Computed values

## Zr₂In₉ (P3̄m1, #164), Ta_Zr, 1 in 6
vdW-DF2 results
remark: doubtful: it includes the strain energy of another functional's geometry
substitution energy E_sub: 1.8 eV

## Ti₉ZnIn₂ (P4/mmm, #123)
HSEsol results
density of states within about 0.4 eV of the Fermi energy: 0.849 states/eV per atom

## Co₅Ni₄ (I4/mmm, #139), Au_Co (next to 8 Co and 4 Ni), 1 in 15
PBEsol+DMFT results
maximum PM-phase persistent d-shell moment: 1.071 μ_B
largest instantaneous d-shell magnetic moment: 1.695 μ_B

## HfPt2S6 (R-3), sheet, 1 layer
HISS+SOC results
electron affinity: 4.3 eV

## Sr5InGe2 (Fmmm), neutral Sr vacancy (14-fold site), 32-atom cell, from the pure elements
PET-MAD-S 1.6 (machine-learned potential) results
energy of formation: 1.6 eV

## Nb₄CoAs (P4/mcc, #124)
SevenNet-l3i5 (machine-learned potential) results
V/N: 17 Å3/atom

## Y₈GaGe₃Te₄ (R3̄m, #166), Ge_Te⁰ (site 1 of 2), 32-atom cell
DFT (r2SCAN) results
average nearest-neighbor outward relaxation at the defect site: -0.185 angstrom
maximum change in position of a host atom: 0.188 angstrom

## TiRuFeGe (F4̄3m, #216), Si_Ge, 1 in 8
hybrid DFT (HSE06) results
calculated widest band gap in the vicinity of the Fermi level: 1.330 eV
calculated energy separation between the highest filled and lowest empty states: 1.330 eV

## ScAuZnAl (110) surface (F4̄3m, #216), 11.4 Å film
hybrid DFT (HSE06) results
remark: doubtful: it includes the strain energy of another functional's geometry
surface energy per unit area: 1.1 J m-2

## Li₂HgBr₄ (I4̄, #82)
hybrid DFT (HSE06) results
polycrystalline shear modulus in the Voigt-Reuss-Hill approximation: 5.36 GPa
Hill-averaged Young's modulus: 13.91 GPa
c11: 15.22 GPa
c12: 10.31 GPa
c13: 8.98 GPa
c33: 15.68 GPa

## Na₄Ca₂Ge₂ICl₁₁ (P1, #1), middle pair
hybrid DFT (HSE06) results
lattice parameter a: 10.20 angstrom
b-axis length: 10.37 angstrom
c-axis lattice parameter: 10.32 angstrom
minimum I–I separation: 4.201 angstrom

## Ru₂RhCo₃ (112̄0) surface (P3m1, #156), 7.9 Å film
hybrid DFT (HSE06) results
remark: doubtful
electron work function: 4.3 eV

## RuCu3O6 (R-3), Mn substituting for Ru (site 1 of 2), 1 in 4
DFT-PBEsol results
density of states within about 0.4 eV of the Fermi energy: 0.627 states/eV per atom
spin polarisation near the Fermi level: 5.63 %
total magnetic moment per cell: 4.155 μ_B
max. atomic spin moment m_s: 2.174 μ_B

## YAgOSe (R3̄m, #166)
DFT-PBEsol results
calculated widest band gap in the vicinity of the Fermi level: 0.672 eV
calculated energy separation between the highest filled and lowest empty states: 0.672 eV

## ScPbIO₆ (112̄0) surface (P312, #149), 10.7 Å film
DFT (LDA) results
VBM depth below vacuum: 7.3 eV

## Pb₂O₃ (001) surface (Pnma, #62), 8.8 Å film
r2SCAN+rVV10 results
VBM depth below vacuum: 5.3 eV

## Sc₂ZrTi₃Nb₂C₈ (C2/m, #12)
PET-OMAD-S (machine-learned potential) results
enthalpy of formation: -0.7 eV per atom

## Ru₈CoRhNi₆ (Cm, #8)
DFT (r2SCAN) results
net magnetic moment μ: 0.1 Bohr magnetons per atom

## Y₆P₅As (C2/m, #12)
r2SCAN+SOC results
density of states within about 0.4 eV of the Fermi energy: 0.086 states/eV per atom

## Li2HfTiRh2Pb2 (P-4m2)
hybrid DFT (HSE06) results
mass density: 10.93 g cm⁻³
mean NN distance: 2.745 angstrom
average distance between Hf and its 8 nearest neighbours: 2.802 angstrom
average distance between Ti and its 8 nearest neighbours: 2.736 angstrom

## RhCu₅Al₆ (010) surface (Cmmm, #65), 6.3 Å film
optB88-vdW results
electron work function: 4.7 eV

## La8Bi4SbTe3 (R-3m), neutral La vacancy (next to 3 Bi and 3 Te), 32-atom cell
hybrid DFT (HSE06) results
density of states within about 0.4 eV of the Fermi energy: 0.240 states/eV per atom

## Ta₄NbC₄ (I4/m, #87)
PET-OMat-S (machine-learned potential) results
polycrystalline shear modulus in the Voigt-Reuss-Hill approximation: 161.5 GPa
Hill-averaged Young's modulus: 405.5 GPa
c11: 505.2 GPa
c12: 172.7 GPa
c13: 137.5 GPa
c33: 585.3 GPa

## CdPtRh₂O₆ (Cmmm, #65), Pt_Rh⁰, 30-atom cell
DFT-PBEsol results
density of states within about 0.4 eV of the Fermi energy: 0.553 states/eV per atom

## CaPd12 (P6/mmm), Ni substituting for Pd (10-fold site), 1 in 36
GAM results
density of states within about 0.4 eV of the Fermi energy: 1.465 states/eV per atom
spin polarisation near the Fermi level: -14.77 %
max. atomic spin moment m_s: 0.968 μ_B

## VNi (Cmmm)
DFT-PBEsol results
density of states within about 0.4 eV of the Fermi energy: 0.955 states/eV per atom

## MgTiIrGa (F-43m)
DFT-PBEsol results
conduction-band effective mass: 0.89 m_e

## Zr3Pd2In (P4/mmm), (110) surface, 4.4 Å film
hybrid DFT (HSE06) results
remark: doubtful: it includes the strain energy of another functional's geometry
surface energy per unit area: 1.4 J m-2

## Pt₃Ni₂Au (P4/mmm, #123)
DFT-PBEsol results
bulk elastic modulus: 239 GPa

## Ba3PAs (Cmmm), Ge substituting for As (4-fold site), 1 in 6
hybrid DFT (HSE06) results
substitution energy E_sub: 2.0 eV

## CaLa₂CoBi (P2/m, #10), Ba_La, 1 in 12
HSE12s results
density of states within about 0.4 eV of the Fermi energy: 0.478 states/eV per atom

## Mg2ScZn (I4/mmm), (100) surface, 11.3 Å film
DFT (r2SCAN) results
remark: doubtful
density of states within about 0.2 eV of the Fermi energy: 0.717 states/eV per atom